Computed values

Within a mean-field microkinetic model on RPBE//rev-vdW-DF2 (worse than guessing on published processes), AB-type thermal ALD of Rh on Rh(111) (A = Rh(CO)2(EtCp), B = H2O2) (doses: 10 Pa for 2 s then 100 Pa for 10 s, with 5 s purges) (remark: this model missed its lab check; the model has no sink for the precursor's carbon, so any that stays limits growth; unlimited, CVD-like growth from an endless supply of gas, with solid C favoured; not yet steady) is found to have a net growth per cycle of rhodium at a deposition temperature of 100 °C of 3.3 atoms/nm².